Simulation summary

Q: What does r²SCAN give for GeSi2O6 [C2] (+1.5% biaxial strain in the (100) plane, other dimensions held)?
A: The electron effective mass is 0.53 m₀.

Q: What does WC give for bcc Fe (+3% biaxial strain in the (001) plane)?
A: The net spin moment is 2.2 Bohr magnetons per atom.
Experiment gives unstrained Fe (bcc, Im-3m) a saturation moment per atom of 2.2 μB (0 K).